Computed values

[DD-PBE0 on HSE06 geometries] C (Fd-3m), Tc on C's site, charge 0, spin 1/2, about D2d symmetry: total spin population on the C atoms = 0.23 electrons, total spin population on the Tc atoms = 0.77 electrons
[LAK on r2SCAN geometries] GaAlAs2 (P-4m2) with Cd on 6.25% of the Ga sites (6.8×10²⁰ cm⁻³), ordered alloy, periodic array of neutral dopants, at the undoped r2SCAN lattice, no spin-orbit coupling (remark: not checked against measurements): free-hole count per dopant = 1
[HSE06 on r2SCAN+rVV10 geometries] AlN in the flat-layer P6_3/mmc-type hexagonal structure (planarity imposed), with Zn on 8.33% and Ti on 8.33% of cation sites, lattice-matched in plane to wurtzite (0001), biaxially strained by +1%, one SQS supercell (Al40Zn4Ti4N48) (remark: this method missed its lab check): calculated bandgap energy (counting any defect levels) = 2.3 eV
[HSE06] monoclinic ZrO2 (P2_1/c, monoclinic), nearest-neighbor Mg_Zr–Si_Zr pair, defect charge -1, electron spin 1/2, point symmetry ~C1 (remark: this charge is never the stable one): total spin population on the Mg atoms = 0.00 electrons, total spin population on the O atoms = 1.03 electrons, total spin population on the Si atoms = 0.00 electrons, total spin population on the Zr atoms = -0.03 electrons
[PBEsol on HSE06 geometries] 3C-SiC (F-43m, cubic), Mo_Si, 3C polytype, charge +1, spin 1/2, about D2d symmetry, nucleus: Si with 4 C at 1.88 to 1.89 Å, 6.18 Å from the atom with the most spin, mean of 8 alike (remark: the isotropic part lacks core polarization): ²⁹Si isotropic hyperfine coupling constant = -2.26 MHz, ²⁹Si anisotropic hyperfine parameter b (with A∥ = a + 2b) = -0.18 MHz
[harmonic transition-state theory on RPBE//rev-vdW-DF2] Mo(C6H6)2* → Mo(C6H6)* + C6H6* on Mo(110) precovered with 11.4 O atoms/nm², surface cell area 1.75 nm² (remark: includes a transfer of charge that depends on the cell, and is probably overstated; the layer has a lower arrangement that the search missed; the path may rise further; only an estimate, as no saddle converged): log10 of the rate constant of the forward reaction in s⁻¹ at 200 °C = -0.5, log10 of the rate constant of the forward reaction in s⁻¹ at 300 °C = 1.7, log10 of the rate constant of the forward reaction in s⁻¹ at 400 °C = 3.3
[HSE06] AlN, Tc_Al, charge +1, spin 1/2, about Cs symmetry, nucleus: N with 1 Tc at 1.90 Å and 3 Al at 1.92 to 1.95 Å, 1.9 Å from the atom with the most spin: ¹⁴N isotropic hyperfine coupling constant = -1.09 MHz, dipolar hyperfine coupling T of ¹⁴N (A∥ = A_iso + 2T) = 4.02 MHz, ¹⁴N nuclear quadrupole coupling constant = 0.70 MHz, asymmetry parameter η = 0.49, local spin population from Voronoi analysis = 0.070 electrons, spin-up minus spin-down p occupation in the atom's PAW sphere = 0.035 electrons
[r2SCAN+rVV10 on r2SCAN geometries] (2×1)-reconstructed silicon (100) surface with one bromine atom bonded to each dimer atom, one impact of a neutral 25 eV Kr atom, perpendicular incidence, path 0.93 Å from Br lying 2.1 Å above the top and 0.70 Å from Si lying at the top itself, slab temperature 0 K, at the time of largest force on the projectile (remark: not checked against measurements; one trajectory, not a mean): potential energy relative to the slab at rest and the projectile at infinity = 10.60 eV